FrAuSe (space group Cmcm, no. 63), neutral vacancy on the Au sublattice, simulation box of 24 atoms by LDA (remark: doubtful: the moment doesn't fit the electron count, so bands are partly filled on this k-mesh) → net spin magnetisation per cell 0.617 μB, largest on-site spin moment 0.068 μB
Sn2TiO4 (space group P4_2/mbc, no. 135), Ga substituting for Sn, 1 of 8 replaced by PBEsol → net spin magnetisation per cell 1 μB, largest on-site spin moment 0.132 μB